DFT results

RuPSe (P21/c, monoclinic), (010) slab, slab thickness = 5.9 Å
functional: r2SCAN meta-GGA
mean NN distance: 2.309 angstrom
film thickness measured between the outermost atomic centers: 4.545 angstrom
shortest interatomic distance: 2.275 angstrom

MoP2 (Cmc21, orthorhombic), Ag incorporated on the Mo sublattice (Ag(Mo)), sublattice concentration 1/12
functional: r2SCAN meta-GGA
near-Fermi-level density of states (DOS, window half-width ≈ 0.4 eV): 0.210 states/eV per atom

ZrSiGe (Pm, monoclinic)
functional: SevenNet-l3i5 (machine-learned potential)
bulk modulus B: 116 GPa

BaLaPd2Ga2 (P-3m1, trigonal), Co incorporated on the Pd sublattice (Co(Pd)), sublattice concentration 1/8
functional: MACE-MPA-0 (machine-learned potential)
energy of substitution: 1.40 eV

BeZnGe2As4 (I-4, tetragonal)
functional: GGA-PBEsol
hole effective mass (harmonic mean over directions): 0.123 m_0
G_H: 45.98 GPa
Young's modulus (Voigt–Reuss–Hill average): 113.7 GPa
elastic modulus C11: 114.3 GPa
elastic modulus C12: 50.90 GPa
elastic modulus C13: 49.97 GPa

CsNaZnS2, (001) surface slab, ca. 8 Å thick, in the ordered crystal's own setting, outermost S sites occupied by Se
functional: HSE06 hybrid DFT
ionisation energy: 5.08 eV

Mo3VS6Se2 (Imm2)
functional: r²SCAN+D3(BJ)
unit cell dimension a: 3.204 angstrom
b: 24.64 angstrom
unit-cell edge length c: 5.551 angstrom

zinc-blende CdTe (F-43m, cubic), Nb incorporated on the Cd sublattice (Nb(Cd)), 12.5% Nb substitution
functional: PBEsol+DMFT
largest screened d-shell local moment in the paramagnetic phase: 2.492 μ_B
highest instantaneous on-site magnetic moment of the d electrons: 2.803 μ_B

L12 CrPt3, (311) slab, slab thickness = 7.0 Å
functional: HISS
remark: doubtful: it includes the strain energy of another functional's geometry
surface energy σ: 1.95 J/m^2

Ca3Pt7Al2 (C2/m, monoclinic), neutral Pt monovacancy (V(Pt)) (7-fold site), cell size N_atoms = 36
functional: r2SCAN meta-GGA
average outward movement of the atoms coordinating the defect site: -0.012 angstrom
maximum host-atom displacement Δr_max: 0.109 angstrom

Ti5Te (Cmmm)
functional: HSEsol
near-Fermi-level density of states (DOS, window half-width ≈ 0.4 eV): 0.784 states/eV per atom

Y2C, (11-20) surface slab, ≈7 Å thick, Y → La substitution at the outermost Y sites
functional: r²SCAN+SOC
workfunction: 2.38 eV

galena (PbS) (Fm-3m), Se substituting for S, 3.7% Se
functional: HSE06 hybrid DFT
theoretical widest band gap in the vicinity of the Fermi level: 0.857 eV
theoretical E_gap (HOMO-LUMO): 0.857 eV
lab value: undoped PbS (cubic, Fm-3m): band gap = 0.41 eV (298 K)

ordered Hf0.6Zr0.4S0.8Se1.2 (Cm, monoclinic)
functional: rVV10
enthalpy of formation: -1.45 eV atom⁻¹

Ba4N2HI (R-3m, rhombohedral), Cl incorporated on the I sublattice (Cl(I)), sublattice concentration 1/4
functional: HSE06 hybrid DFT
theoretical widest band gap in the vicinity of the Fermi level: 1.972 eV
theoretical E_gap (HOMO-LUMO): 1.972 eV

Al5GaSi6P6 (Cm, monoclinic)
functional: PET-OMat-S (machine-learned potential)
longitudinal wave speed c_L in a polycrystal: 7.781 km/s
polycrystalline transverse sound velocity: 4.529 km/s
Debye temperature from elastic wave velocities: 544.0 K

ordered YSc1.5In0.5N3 (Pmm2, orthorhombic), neutral Y monovacancy (V(Y)) (site 1 of 2), cell size N_atoms = 24
functional: r2SCAN meta-GGA
remark: doubtful: the moment doesn't fit the electron count, so bands are partly filled on this k-mesh
theoretical widest band gap in the vicinity of the Fermi level: 0.984 eV
theoretical E_gap (HOMO-LUMO): 0.000 eV

ZnIn2Se4 (I41/amd, tetragonal), Ga incorporated on the Zn sublattice (Ga(Zn)), sublattice concentration 1/4
functional: optB88-vdW
remark: doubtful: it includes the strain energy of another functional's geometry
energy of substitution: 0.47 eV

Ti2CrMoC4 (P-1, triclinic), neutral Ti monovacancy (V(Ti)), cell size N_atoms = 32
functional: HSE06 hybrid DFT
near-Fermi-level density of states (DOS, window half-width ≈ 0.4 eV): 0.196 states/eV per atom
spin polarization P close to the Fermi level: 1.60 %
net spin magnetization integrated over the cell: 0.454 μ_B
largest local spin magnetic moment μ_spin: 2.241 μ_B

Co8Si (I4/mmm), (110) surface, 10.4 Å film
functional: GGA-PBEsol
magnetic moment per atom: 1.29 μB per atom

TaNb3Mo (P-1, triclinic), (010) slab, slab thickness = 10.3 Å
functional: optB88-vdW
near-Fermi-level density of states (DOS, window half-width ≈ 0.2 eV): 1.065 states/eV per atom

Ca2MgNi2 (Immm, orthorhombic), (100) slab, slab thickness = 6.2 Å
functional: WC
theoretical energy band gap: 0.00 eV

PtNi5 (P-3m1, trigonal), (10-10) slab, slab thickness = 6.6 Å
functional: PET-OMat-S (machine-learned potential)
surface energy σ: 2.07 J/m^2

In4Ga2PAs5 (C2, monoclinic), Ti incorporated on the In sublattice (Ti(In)) (next to 3 As and 1 P), sublattice concentration 1/12
functional: GGA-PBEsol
energy of substitution: 0.13 eV